First-principles data

[HSE06] ordered In0.25Al0.75As (P-43m), substitutional Bi on the In site (Bi_In), an ordered alloy: nearest-neighbor Bi-As distance (charge state +2) = 2.68 Å, magnitude of the Bi displacement from its lattice site for defect charge +2 = 0.00 Å, nearest-neighbor Bi-As distance (charge state 0) = 2.80 Å, magnitude of the Bi displacement from its lattice site for defect charge 0 = 0.01 Å